| Formula | Space group | System | Method | Remark | Result |
|---|---|---|---|---|---|
| RbKMnF<sub>6</sub>(110) | No. 216 | slab thickness = 5.9 Å | DFT (r2SCAN) | - | valence band maximum below the vacuum level 8.0 eV |
| NbAuAl | P-6m2 | Ge substituting for Al, 1 in 12 | DFT-PBEsol | - | average DOS within approximately ±0.4 eV of the Fermi level 0.638 states/eV per atom |
| In<sub>6</sub>P<sub>5</sub>As | No. 5 | neutral missing In atom (V<sub>In</sub>) (site 2 of 3), 36-atom cell, chemical potentials of the pure elements | MACE-MPA-0 (machine-learned potential) | - | formation energy E<sub>f</sub> 2.5 eV |
| TaRuRh<sub>2</sub> | No. 123 | neutral Rh-on-Ta antisite defect (Rh<sub>Ta</sub>), calculated in a cell of 32 atoms | hybrid DFT (HSE06) | - | average DOS within approximately ±0.4 eV of the Fermi level 0.573 states/eV per atom |
| Mg3VRh4 | P4/mmm | (110) surface, 6.5 Å film | DFT-PBEsol | - | theoretical band gap 0.0 eV |
| CsCrTe<sub>2</sub> | No. 160 | neutral Cr-on-Te antisite defect (Cr<sub>Te</sub>) (site 1 of 2), calculated in a cell of 28 atoms | hybrid DFT (HSE06) | - | theoretical HOMO-LUMO gap 0.447 eV; total spin moment m<sub>s</sub> of the cell 29 μ_B; maximum atom-resolved spin moment 4.251 μ_B |
| ScIn2Ga2N5 | Cm | - | DSH | - | theoretical band gap 2.4 eV |
| TiMo<sub>2</sub>Mn | No. 216 | - | DFT-PBEsol | - | average DOS within approximately ±0.4 eV of the Fermi level 0.706 states/eV per atom |
| CsRb3Au4 | R-3m | - | PET-OMat-S (machine-learned potential) | - | wavenumber of the lowest-lying optical phonon at the Brillouin zone centre (negative if imaginary) 24.92 1/cm |
| AmOCl(100) | No. 129 | slab thickness = 3.9 Å | PBEsol+U | doubtful: it includes the strain energy of another functional's geometry | surface formation energy 0.4 J m-2 |
| ScNbO4 | C2/c | - | r2SCAN+D3(BJ)-ATM | - | average volume per atom 11 Å3/atom |
| CuAlF6 | R-3 | (11-20) surface, 7.3 Å film | hybrid DFT (HSE06) | - | theoretical band gap 1.8 eV |
| CsH<sub>4</sub>MnO<sub>2</sub>F<sub>4</sub> | No. 15 | neutral missing H atom (V<sub>H</sub>) (site 2 of 2), calculated in a cell of 24 atoms | DFT (r2SCAN) | - | total spin moment m<sub>s</sub> of the cell 7 μ_B; maximum atom-resolved spin moment 3.670 μ_B |
| Rh4Co | I4/m | - | PBEsol+SOC | - | average DOS within approximately ±0.2 eV of the Fermi level 1.419 states/eV per atom; maximum atom-resolved spin moment 1.649 μ_B; maximum absolute local orbital moment 0.082 μ_B |
| GaAl<sub>3</sub>N<sub>2</sub>P<sub>2</sub> | No. 156 | Zn-for-Ga substitution (Zn<sub>Ga</sub>), 1 in every 4 substituted | hybrid DFT (HSE06) | - | theoretical largest energy gap near the Fermi level 0.464 eV; theoretical HOMO-LUMO gap 0.000 eV |
| Al<sub>2</sub>CS | No. 122 | - | rVV10 | - | theoretical largest energy gap near the Fermi level 1.822 eV; theoretical HOMO-LUMO gap 1.822 eV |
| Ca3Mg3In8 | C2/m | neutral Ca vacancy (17-fold site), 28-atom cell, from the pure elements | hybrid DFT (HSE06) | doubtful: it includes the strain energy of another functional's geometry | formation energy E<sub>f</sub> 1.9 eV |
| MgSb<sub>2</sub>F<sub>8</sub> | No. 12 | ultrathin sheet, 1 ML | SCAN+rVV10 | - | theoretical minimum vertical band gap 5.897 eV |
| NbAl8 | C2/m | close pair | vdW-DF3-opt1 | doubtful: it includes the strain energy of another functional's geometry | pairwise interaction energy ΔE<sub>int</sub> (positive = repulsive) 0.239 eV |
| Ca2MnBr6 | P-31m | neutral Ca interstitial, 27-atom cell | hybrid DFT (HSE06) | - | theoretical largest energy gap near the Fermi level 2.670 eV; total spin moment m<sub>s</sub> of the cell 13 μ_B; maximum atom-resolved spin moment 4.578 μ_B |
| Pd3Se2 | Cmcm | (100) surface, 5.4 Å film | r2SCAN+SOC | doubtful: it includes the strain energy of another functional's geometry | surface formation energy 0.6 J m-2 |
| CaPd<sub>2</sub>GaGe | No. 129 | - | PET-OMAD-S (machine-learned potential) | - | ΔE<sub>f</sub> -0.8 eV/atom |
| Cu2ZnGeTe4 | I-42m | Nb substituting for Cu, 1 in 8 | DFT-PBEsol | - | substitution energy 1.6 eV |
| CoFeLa2Ge4 | #6 | - | DFT-PBEsol | - | a-axis length 4.289 Å; unit-cell edge length b 4.237 Å; lattice parameter c 8.578 Å; density 7.515 g/cm³; nearest-neighbor distance averaged over all atoms 2.532 Å; mean separation ⟨d⟩ between iron and its 5 closest neighbors 2.382 Å |
| In<sub>8</sub>Te<sub>2</sub>Se<sub>3</sub>S<sub>3</sub> | - | ultrathin sheet | hybrid DFT (HSE06) | doubtful | electron affinity (EA) 4.0 eV |
| NbMo<sub>2</sub>Al<sub>8</sub> | No. 12 | - | hybrid DFT (HSE06) | doubtful: it includes the strain energy of another functional's geometry | ΔE<sub>f</sub> -0.4 eV/atom |
| Ta3B2 | P4/mbm | Cd substituting for Ta (6-fold site), 1 in 24 | HSE12s | - | average DOS within approximately ±0.4 eV of the Fermi level 0.253 states/eV per atom |
| B8 AlP | - | neutral Al-on-P antisite defect (Al<sub>P</sub>), calculated in a cell of 72 atoms | hybrid DFT (HSE06) | - | average DOS within approximately ±0.4 eV of the Fermi level 0.101 states/eV per atom |
| W<sub>2</sub>CrSe<sub>4</sub>Te<sub>2</sub> | No. 156 | Bi-for-Se substitution (Bi<sub>Se</sub>) (site 1 of 4), 1 in every 16 substituted | r2SCAN+rVV10 | doubtful: the moment doesn't fit the electron count, so bands are partly filled on this k-mesh | total spin moment m<sub>s</sub> of the cell 11.14 μ_B; maximum atom-resolved spin moment 3.098 μ_B |
| Ti<sub>3</sub>MoGa<sub>2</sub>(110) | No. 123 | slab thickness = 11.3 Å | DFT (r2SCAN) | - | nearest-neighbor distance averaged over all atoms 2.687 Å; distance between the top and bottom atomic planes of the slab 9.473 Å; smallest interatomic separation 2.639 Å |
| MgSc<sub>4</sub>C<sub>2</sub>S | No. 187 | - | hybrid DFT (HSE06) | - | average DOS within approximately ±0.2 eV of the Fermi level 0.356 states/eV per atom |
| stannite-type Cu<sub>2</sub>CdSnTe<sub>4</sub> | - | Zr-for-Cd substitution (Zr<sub>Cd</sub>), 1 in every 4 substituted | DFT (r2SCAN) | - | theoretical HOMO-LUMO gap 0.000 eV |